Simulation summary

crystal	space group	case	theory	remark	result
Y3PdIn2Al3 intermetallic	No. 189	(10-10)-oriented surface, 12.3 Å film	PBEsol	-	work function φ 3.52 eV
Ca2Zn7In intermetallic	No. 115	-	r2SCAN	doubtful: the k-mesh, or the interpolation on it, may be too coarse	lattice parameter a 4.277 Å; lattice constant c 10.65 Å